Simulation summary

Within scalar-relativistic CCSD(T), an isolated neutral Kr–Xe atom pair (lowest state found, E(AB) − E(A) − E(B)) (remark: the same calculation in r2SCAN missed its lab check on noble gases' repulsion below 80 eV) is found to have an interaction potential at an internuclear distance of 3 Å of 0.599 eV, an interaction potential at an internuclear distance of 3.25 Å of 0.245 eV, an interaction potential at an internuclear distance of 3.5 Å of 0.087 eV and an interaction potential at an internuclear distance of 3.75 Å of 0.020 eV.

gaseous CHCl3 (name: trichloromethane) was studied in ωB97M-V//ωB97X-D3(BJ) (remark: not checked against measurements), where its electron affinity (adiabatic, anion in loosely held pieces) equals 0.98 eV.

one Al atom on free-standing pristine graphene was studied in r2SCAN+rVV10 (remark: this method missed its lab check; may not be converged), where its binding energy at the most stable site, relative to the free atom (positive = bound) equals 1.07 eV, its transition-state energy relative to the isolated atom, for passage through the sheet equals 7.43 eV, its lowest-energy-site energy with respect to bulk aluminum equals 2.66 eV and its ΔETS for passing through the sheet (ref. bulk Al) equals 11.16 eV.

Within DFT-PBEsol, the Au(Ni) defect in nickel is found to have an on-site magnetic moment of the solute of 0.0 μ_B and a defect-induced change in total magnetic moment of -1.1 μ_B.

Within CCSD(T)//ωB97X-D3(BJ), the gas-phase dissociative electron attachment e⁻ + MoHF → MoF⁻ + H (remark: not checked against measurements; a ground state's spin is unsure) is found to have a thermochemical threshold Eth(0 K) of 1.62 eV.

Within r2SCAN+rVV10//rev-vdW-DF2, decomposition of adsorbed Mo(PF₂)(PF₃)₃ to adsorbed Mo(PF₂)(PF₃)₂ and adsorbed PF₃ on the Mo(110) surface (remark: this method puts whole depositions too far uphill) is found to have a reaction energy E_rxn, non-interacting separate adsorbates of -0.22 eV.

Within r2SCAN on HSE06 geometries, the Fe(Ti) defect in anatase (titanium dioxide) (charge +1, spin 3/2, about D2d symmetry, nucleus: O with 3 Ti at 1.93 to 1.98 Å, 3.87 Å from the atom with the most spin, mean of 8 alike) (remark: a lower, rearranged state exists) is found to have a ¹⁷O quadrupole coupling constant of -1.00 MHz and a local spin population from Voronoi analysis of 0.005 electrons.

Within CCSD(T)//ωB97X-D3(BJ), gaseous SiCl2 (name: silicon dichloride) is found to have an ionisation energy (vertical) of 10.12 eV, an IP_ad of 9.63 eV and an adiabatic electron affinity of 1.16 eV.

Within rev-vdW-DF2, the I-elimination step SiI₂N(C(CH₃)(NCH₃))(CH₃)(ad) → SiIN(C(CH₃)(NCH₃))(CH₃)(ad) + I(ad) on the Ni termination of δ-Ni₂Si(100) (axis convention b < a < c) is found to have a Si–I distance in the transition state, breaking bond of 3.40 Å, a magnitude of the TS imaginary frequency with the slab atoms held fixed of 16 cm^-1, a q_Bader(ads) at the TS of -0.20 e and a zero-point energy correction to the forward activation energy of -0.01 eV.

Within hybrid DFT (HSE06), N on O's site with added F near the interface of amorphous SiO2 on amorphous InGaZnO4 (model 2) (6.4 Å into the amorphous InGaZnO4 from interface 1) (remark: one site in one model; its depth differs with its charge) is found to have a net spin magnetic moment in charge state -1 of 1 μ_B and a largest atomic Hirshfeld spin population, on N, charge state -1 of 0.76 μ_B.

the gas-phase reaction TaCl4(NiPr2) → TaHCl4 + iPrN=CMe2 was studied in PBE0-D3(BJ), where its modulus of the imaginary harmonic frequency of the transition structure equals 274 cm^-1, its d(C-H) of the breaking bond in the transition state equals 1.960 Å, its d(Ta-N) of the breaking bond in the transition state equals 2.178 Å and its length of the incipient Ta-H bond at the first-order saddle point equals 1.799 Å.

(cyclopentadienyl)tris(dimethylamido)hafnium adsorbed on H/Ru(0001) (θ = 1 ML, fcc hollows) (slab cell with a surface area of 1.01 nm²) was studied in r2SCAN+rVV10 (remark: a lower, reacted state exists), where its d_min(H_molecule–Ru_surface) equals 2.90 Å and its Q_Bader(adsorbate) equals 0.10 e.

Ag at the Cu/SiO₂ coincidence phase boundary, (111) plane of Cu against the O-terminated (0001) plane of α-quartz SiO₂ (area per solute 0.66 nm², supercell with 4:1 surface cells, rotation angle 0°, in-plane strains in SiO₂ of 2.8% and 2.8%) was studied in DFT (r2SCAN) (remark: this method missed its lab check; an idealized interface, with no sites tried inside the SiO2; the conductor would break within itself first; the bare oxygen-rich face may have a lower form), where its solute-induced change in the work of separation per solute atom in the Rice-Wang model, solute on the Cu side after fracture (negative = embrittling) equals -0.61 eV and its W_sep(segregated) − W_sep(clean), solute on the Cu free surface equals -0.15 J/m2.

Within PBEsol on rescaled r2SCAN geometries, a freestanding 0.78 nm (111) film of ruthenium aluminide (Pm3̄m, no. 221) (9 atomic layers, Al-terminated on both sides, ordered F adlayer of 6.5 atoms/nm² on the top surface, T = 300 K, transport along [12̄1]) (remark: not checked against measurements) is found to have a ballistic conductance per unit width of 6.08 G₀/nm, a ballistic Landauer conductance per cross-sectional area G/A of 0.609 ×10¹⁵ S/m², a per-area ballistic conductance ratio (G/A)/(G/A)_bulk of 0.443, a conductivity ratio σ/σ_bulk assuming equal, constant relaxation times of 0.255 and a ballistic conductance ratio G/G_clean (same crystallographic direction) of 1.14.

Within CCSD(T)//PBE0-D3(BJ), the gas-phase reaction Si(NMe2)(OH)3 → Si(NMe2)(OH)2 + OH (remark: not checked against measurements) is found to have a BDE at 298 K of 565.9 kJ/mol.

an added oxygen atom in amorphous Ta₇₅Si₂₅ (ensemble average over cells, tunneling effects ignored) was studied in PBEsol + harmonic transition-state theory on rescaled r2SCAN geometries and vibrations (remark: not checked against measurements; the glass itself settled at a site, which makes this unsure; for H in metallic glasses such barriers are mostly above the measured ones; a learned potential made the glass; may be off by several orders of magnitude), where its log₁₀(D/m² s⁻¹) at 25 °C equals -39.7, its log₁₀(D/m² s⁻¹) at 100 °C equals -33.1 and its log₁₀(D/m² s⁻¹) at 400 °C equals -21.3.

Within PBEsol on HSE06 geometries, P(Si)-V(C) in 4H-silicon carbide (P6₃mc, no. 186) (4H polytype, q = 0, S = 1/2, kk configuration on C and Si sites, near-Cs symmetry) is found to have a spin population summed over all C atoms of 0.31 electrons, a spin population summed over all P atoms of 0.03 electrons and a spin population summed over all Si atoms of 0.66 electrons.

a single Cu adatom on W(110) with Zr in a quarter of its top layer was studied in r2SCAN+rVV10 (remark: not checked against measurements; the added element's arrangement is assumed), where its hopping barrier along the easiest diffusion direction equals 0.797 eV.

Within ωB97M-V//ωB97X-D3(BJ), the gas-phase EI fragmentation MoCl₄I + e⁻ → [MoCl₃I]⁺ + Cl + 2e⁻ (remark: not checked against measurements) is found to have a thermochemical threshold Eth(0 K) of 10.44 eV.

Within r2SCAN+rVV10, single Cu adatom on a free-standing pristine 1T-HfS₂ monolayer (remark: not checked against measurements; may not be converged) is found to have a through-sheet diffusion barrier from where the atom lands of 2.74 eV.

One Xe atom in hydrogenated amorphous carbon (a-C:H) with 36% H (modelled as C96H54) (at one cell's bottleneck, in a ring of 21 C atoms, centred 1.62 Å from the nearest atom of the undisturbed glass, closest contact Xe to H 2.14 Å) was studied in rev-vdW-DF2 on r2SCAN+rVV10 geometries (remark: not checked against measurements; the glass is a bond-switching model), where its permeation activation energy EP (maximum along the most favorable pathway through the glass, measured from the free gas) equals 4.16 eV and its diffusion barrier (highest point on the lowest-barrier path through the glass, relative to the lowest-energy site) equals 2.91 eV.

The Zr(Y) defect in yttrium aluminum garnet (YAG) (under the most favourable growth conditions for the dopant, Δμ_Zr = -0.87 eV and Δμ_Y = -2.3 eV relative to the elemental phases) was studied in r2SCAN with HSE06 band edges (remark: not checked against measurements), where its defect formation energy at the valence band maximum (q = +1) equals -4.21 eV, its defect formation energy at the valence band maximum (q = 0) equals 0.76 eV, its defect formation energy at the valence band maximum (q = -1) equals 6.91 eV and its formation energy ΔEf with the Fermi level at the center of the bandgap equals -1.09 eV.

Within RPBE-D3(0) on r2SCAN+rVV10 geometries, one Ne atom on substrate-free graphene with a hexagonal six-vacancy cluster and N_C substitutions at its 6 rim sites (remark: r2SCAN+rVV10 missed its lab check on the few such cases measured; partly strain, at r2SCAN+rVV10's lattice constant) is found to have a permeation transition-state energy relative to the gas phase of 0.182 eV and an Ea for membrane permeation (from the physisorbed state) of 0.226 eV.

Within HSE06 on r2SCAN geometries, an O atom (bonded to 2 In and 1 Ga; 2.15 Å from the defect) at an O vacancy holding two H (charge +2; as one H on metal and a hydroxyl; the missing O was bonded to 1 In and 2 Ga; nearest metals In at 1.8 Å, Ga at 1.8 Å, Ga at 2.7 Å, Ga at 2.9 Å and Ga at 3.5 Å) in a-InGaO (In:Ga = 3:1) (remark: such values missed their lab check; a learned potential made the glass) is found to have a ¹⁷O quadrupole coupling constant (C_Q) of 4.68 MHz.